Simulation summary

We ran GGA-PBEsol on hexagonal CsLuTe₂ (#194) and found that its cell volume per atom is 36.5 Å3/atom. We ran HSE06 on cubic Ti₃Mo₅ (#229) and found that its calculated Eg is 0.00 eV. We ran r²SCAN on rhombohedral Ba₂BiTaO₆ (#148) (uniaxial strain ∥ [112̄0]: -1.6%) (remark: doubtful: the cells may differ in a second way, such as a distortion that only some of them made, so their differences needn't come from the stated change) and found that its hole effective mass (harmonic mean over directions) is 0.416 m_0. We ran GGA-PBEsol on orthorhombic CaCoRh₄P₂ (#71) (lattice parameters set to SrCoRh₄P₂ values) and found that its electronic DOS in a window of about ±0.2 eV centered on the Fermi energy is 0.627 states/eV per atom. When rhombohedral BaAl₂ZrO₆ (#155) is calculated with GW (G0W0 from r2SCAN), the calculated lowest direct bandgap is 4.925 eV. We ran mBEEF on AmOCl (P4/nmm) and found that its net spin moment is 2.00 μB/atom. When monoclinic C₆H₁₂N₂S₄Sn (#15) is calculated with GGA-PBEsol, the calculated Eg is 2.71 eV. When trigonal FeIr₂ (#164) (120° spiral spin structure) is calculated with AM05, the calculated Eg is 0.00 eV.